Simulation summary

Calculations on an H atom (of a hydroxyl; nearest O at 1.012 and 1.59 Å; its O has Ga at 1.93 Å (which has 3 O), In at 2.09 Å (5 O), In at 2.62 Å (6 O)) at interstitial H (charge -1; as a hydroxyl; nearest metals Ga at 2.5 Å, In at 2.6 Å, In at 2.8 Å, In at 2.8 Å and In at 3.1 Å) in low-density a-InGaZnO₄ (ρ = 5.24 g/cm³) with LAK on r²SCAN geometries (remark: such values missed their lab check, which had only other elements; a learned potential made the glass; metals trap two of the electrons, and in HSE06 such forms are almost never as stable as charge +1) yield a quadrupole coupling C_Q of ²H of 0.165 MHz and a field-gradient asymmetry η of 0.13.